Q: What does r2SCAN meta-GGA give for Pt3Sr [R-3m]?
A: The mean Bader basin volume (Sr) is 16.7 Å³ and the mean Bader basin volume (Pt) is 20.1 Å³.

Task: estimate the r2SCAN meta-GGA result for MoO3 [Cmcm].
Answer: mean Bader basin volume (Mo) 9.1 Å³ and mean Bader basin volume (O) 15.3 Å³

Q: What does r2SCAN meta-GGA give for YbCoGe2 [Cmcm]?
A: The mean Bader basin volume (Yb) is 15.9 Å³, the mean Bader basin volume (Co) is 14.3 Å³ and the mean Bader basin volume (Ge) is 19.9 Å³.

Q: What does r2SCAN meta-GGA give for Ag3TeF7 [Cmc2_1]?
A: The mean Bader basin volume (Ag) is 21.2 Å³, the mean Bader basin volume (Te) is 13.4 Å³ and the mean Bader basin volume (F) is 14.4 Å³.

Task: estimate the r2SCAN meta-GGA result for TaBaTeO6 [P-31c].
Answer: mean Bader basin volume (Ba) 26.3 Å³, mean Bader basin volume (Ta) 9.5 Å³, mean Bader basin volume (Te) 11.1 Å³ and mean Bader basin volume (O) 16.4 Å³

Q: What does r²SCAN+rVV10 give for Sr4P2Se [Fd-3m]?
A: The mean Bader basin volume (Sr) is 23.7 Å³, the mean Bader basin volume (P) is 49.6 Å³ and the mean Bader basin volume (Se) is 63.6 Å³.

Q: What does r2SCAN meta-GGA give for V10Mo [C2/m]?
A: The mean Bader basin volume (V) is 13.0 Å³ and the mean Bader basin volume (Mo) is 19.4 Å³.

Task: estimate the r²SCAN+rVV10 result for HfCa2Se4 [Pbam].
Answer: mean Bader basin volume (Ca) 14.1 Å³, mean Bader basin volume (Hf) 13.4 Å³ and mean Bader basin volume (Se) 34.2 Å³

Task: estimate the r²SCAN+rVV10 result for ZnMgRbBr5 [C2/c].
Answer: mean Bader basin volume (Rb) 28.1 Å³, mean Bader basin volume (Mg) 6.1 Å³, mean Bader basin volume (Zn) 13.8 Å³ and mean Bader basin volume (Br) 39.2 Å³

Q: What does r2SCAN meta-GGA give for HgBiYO4 [C2/m]?
A: The mean Bader basin volume (Y) is 12.5 Å³, the mean Bader basin volume (Bi) is 18.0 Å³, the mean Bader basin volume (Hg) is 23.0 Å³ and the mean Bader basin volume (O) is 14.2 Å³.

Task: estimate the r²SCAN+rVV10 result for CsScP2Se3S4 [C2].
Answer: mean Bader basin volume (Cs) 38.0 Å³, mean Bader basin volume (Sc) 10.5 Å³, mean Bader basin volume (P) 12.1 Å³, mean Bader basin volume (Se) 32.8 Å³ and mean Bader basin volume (S) 32.1 Å³

Q: What does r²SCAN+rVV10 give for C14H12CoN4 [C2/c]?
A: The mean Bader basin volume (Co) is 12.7 Å³, the mean Bader basin volume (C) is 10.1 Å³, the mean Bader basin volume (N) is 13.0 Å³ and the mean Bader basin volume (H) is 6.6 Å³.

Task: estimate the r2SCAN meta-GGA result for ZnAuRu [P4/nmm].
Answer: mean Bader basin volume (Ru) 14.8 Å³, mean Bader basin volume (Au) 18.4 Å³ and mean Bader basin volume (Zn) 11.6 Å³

Q: What does r2SCAN meta-GGA give for SnGa3Ag2 [Cmcm]?
A: The mean Bader basin volume (Ag) is 19.1 Å³, the mean Bader basin volume (Ga) is 17.8 Å³ and the mean Bader basin volume (Sn) is 24.1 Å³.

Task: estimate the r2SCAN meta-GGA result for Ba2PdPt4As3 [P-4m2].
Answer: mean Bader basin volume (Ba) 23.3 Å³, mean Bader basin volume (Pd) 18.2 Å³, mean Bader basin volume (Pt) 22.3 Å³ and mean Bader basin volume (As) 18.4 Å³

Q: What does r2SCAN meta-GGA give for SrRhAl5 [P4/mmm]?
A: The mean Bader basin volume (Sr) is 16.8 Å³, the mean Bader basin volume (Rh) is 37.4 Å³ and the mean Bader basin volume (Al) is 16.2 Å³.

Q: What does r2SCAN meta-GGA give for BaRhPdAl5 [Imm2]?
A: The mean Bader basin volume (Ba) is 25.9 Å³, the mean Bader basin volume (Rh) is 36.1 Å³, the mean Bader basin volume (Pd) is 34.0 Å³ and the mean Bader basin volume (Al) is 12.5 Å³.

Task: estimate the r2SCAN meta-GGA result for V3TiGe2C2 [P3m1].
Answer: mean Bader basin volume (Ti) 9.1 Å³, mean Bader basin volume (V) 9.0 Å³, mean Bader basin volume (Ge) 19.0 Å³ and mean Bader basin volume (C) 11.3 Å³

Task: estimate the r²SCAN+rVV10 result for silver antimony selenide (AgSbSe2) [Pnma].
Answer: mean Bader basin volume (Ag) 22.9 Å³, mean Bader basin volume (Sb) 24.6 Å³ and mean Bader basin volume (Se) 29.0 Å³

Task: estimate the r2SCAN meta-GGA result for WRh6Zn5 [Cmmm].
Answer: mean Bader basin volume (W) 13.1 Å³, mean Bader basin volume (Rh) 16.2 Å³ and mean Bader basin volume (Zn) 10.6 Å³

Task: estimate the r2SCAN meta-GGA result for SnGaCa [P6_3/mmc].
Answer: mean Bader basin volume (Ca) 15.1 Å³, mean Bader basin volume (Ga) 23.6 Å³ and mean Bader basin volume (Sn) 38.0 Å³

Q: What does r²SCAN+rVV10 give for BiYS3 [P2_1/m]?
A: The mean Bader basin volume (Y) is 14.7 Å³, the mean Bader basin volume (Bi) is 22.6 Å³ and the mean Bader basin volume (S) is 30.5 Å³.

Q: What does r2SCAN meta-GGA give for RhNiZr2 [Amm2]?
A: The mean Bader basin volume (Zr) is 14.3 Å³, the mean Bader basin volume (Ni) is 18.6 Å³ and the mean Bader basin volume (Rh) is 22.4 Å³.

Q: What does r2SCAN meta-GGA give for ordered Ti2Ga0.5Al2.5 [P4/m]?
A: The mean Bader basin volume (Ti) is 12.5 Å³, the mean Bader basin volume (Ga) is 19.9 Å³ and the mean Bader basin volume (Al) is 17.8 Å³.